Computed values

formula; case; method; E_ads^RPA(CO) [eV]
roquesite (copper indium disulfide); (110) facet, sites: 1; the study of adsorption in the RPA (on RPBE's orbitals and r2SCAN+rVV10's structures); -0.42